First-principles data

aminated monoclinic HfO2(001), with 3.8 bridging NH2 and 3.8 bridging OH per nm², then modified (added HCl: 1.9 per nm²), recoil ejection of Cl from the surface, Cl sitting 0.96 Å below the top atom, 2-fold coordinated to substrate Hf, one run after a 6.975 eV kick straight out along the normal, lateral cell area 1.06 nm², 0 K by r2SCAN molecular dynamics => kinetic energy of Cl along the surface normal at t = 65.68 fs 3.89 eV, kinetic energy of Cl along the surface normal at t = 77.68 fs 3.51 eV, kinetic energy of Cl along the surface normal at t = 89.68 fs 3.17 eV, kinetic energy of Cl along the surface normal at t = 101.68 fs 2.89 eV